DFT results

According to optB88-vdW//r²SCAN+rVV10, the reaction Hf(NMe2)4 → Hf(NMe2)3* + NMe2* (Hf(NMe2)4 = tetrakis(dimethylamido)hafnium) at a full inhibitor layer of diethyl sulfide (bound by Et2S → C2H5S* + C2H5*; 2.5 per nm²), less one molecule per cell, on bare (0001) face of ruthenium (surface cell area 1.57 nm²) (remark: not checked against measurements; the inhibitors move aside, over an unknown barrier; the top may be a constrained point on the way into the layer) has a transition-state energy referenced to the reactants at infinite separation of -0.67 eV, an activation energy from the adsorbed state of 0.69 eV and a ΔE‡ shift of the TS level by the inhibitor (inhibited − uninhibited, best site on each) of 1.89 eV.
According to LAK on r²SCAN geometries, an O atom (bonded to 3 Ga; 2.73 Å from the defect) at interstitial H (charge -1; as a hydroxyl; nearest metals Ga at 2.4 Å, Ga at 2.7 Å, Ga at 3.6 Å, Ga at 3.7 Å and Ga at 3.7 Å) in amorphous Ga2O3 (remark: such values missed their lab check; a learned potential made the glass; metals trap two of the electrons, and in HSE06 such forms are almost never as stable as charge +1) has a C_Q (e²qQ/h) of ¹⁷O of 5.42 MHz.
According to transition-state theory on r²SCAN+rVV10, the reaction [C11H19O2]* + HfCl4 → Cl* + [C11H19O2]HfCl3 at a full inhibitor layer of 2,2,6,6-tetramethyl-3,5-heptanedione (enol) (bound by Hthd + NH2* → C11H19O2* + NH3; 1.7 per nm²) on amorphous Si3N4, surface groups: 4.3 NH2/nm² + 4.3 NH/nm² (10 Pa gas pressure, 1.16 nm² cell) (remark: not checked against measurements; from a constrained structure, not a true saddle; its edge-sharing tetrahedra may be unusually reactive; one patch of a glass that a learned potential made; the final products' energy is unknown; the slab has a lower form; with estimated vibrations) has a common logarithm of the net per-site reaction rate in s⁻¹ at 150 °C, competition from other reactions ignored of -33.9, a common logarithm of the net per-site reaction rate in s⁻¹ at 250 °C, competition from other reactions ignored of -27.8 and a common logarithm of the net per-site reaction rate in s⁻¹ at 350 °C, competition from other reactions ignored of -23.6.
According to r²SCAN on r²SCAN+rVV10 geometries, reacted H2O2 (split into H2O (with no bond to the surface) and O (on Si)) on Si(111) surface with each topmost Si atom capped by one CH3 (at a coverage of 0.87/nm²) (remark: other products may be lower) has a change in the vacuum energy level from the adsorbate-free to the adsorbate-covered surface of 0.13 eV.
According to DD-PBE0 on HSE06 geometries, gallium on the titanium site in rutile TiO2 (charge +1, spin 1, about Cs symmetry, nucleus: O with 3 Ti at 1.92 to 2.09 Å, 2.71 Å from the atom with the most spin, mean of 2 alike) has a ¹⁷O A_iso of -5.98 MHz, a uniaxial hyperfine constant b of the oxygen-17 nucleus (A∥ = a + 2b) of 3.42 MHz, an oxygen-17 quadrupole coupling constant (QCC) of -1.68 MHz and a site spin magnetisation (Voronoi-cell integration) of 0.076 electrons.
At the HSE06 ΔSCF on r²SCAN+rVV10 geometries level, a Hf atom (in Cl2H3HfN2; bonded to 2 N and 2 Cl, and to 2 O of the surface) of the adsorbed product of the step O-HfCl3* + N2H4 → O-HfCl2(NHNH2)* + HCl (earlier: HfCl4 binds at O-H and loses Cl as HCl) on (101) surface of α-cristobalite SiO2 with a single-silanol density of 4.9 nm⁻² (at a coverage of 0.61/nm²) (remark: not checked against measurements; the product may have lower forms; less sure for a transition metal in a compound) shows a hafnium 4f7/2 core-electron binding energy shift (ΔCEBE) from Hf bonded to 4 Cl in gaseous HfCl4 of -1.63 eV.
According to optB88-vdW//rev-vdW-DF2, the reaction Sc(N(CH3)2)3* → Sc(CH3NCH2)(N(CH3)2)2* + H* on Al/Sc-terminated Al3Sc(111) (remark: this method puts whole depositions too far uphill) has a reaction energy for separately adsorbed reactants and products of 0.06 eV.
According to r²SCAN ΔSCF on r²SCAN+rVV10 geometries, a C atom (bonded to 3 H and N; one of 8 alike) of intact adsorbed Sn(NMe2)4 on Mo(110), with half a layer of O in threefold hollows (2×1) (coverage 0.89 per nm²) (remark: not checked against measurements; the hole is probably overscreened in this small cell; a charge-transfer final state, so the main line may lie higher) has a vacuum-referenced C 1s binding-energy shift (using the adsorbate-free surface work function) relative to C bonded to 3 H and N in gaseous Sn(NMe2)4 of -0.06 eV and a final-state (screening) part of the C 1s shift (relative to C bonded to 3 H and N in gaseous Sn(NMe2)4, after adding the adsorbate-free surface's work function) of -1.19 eV.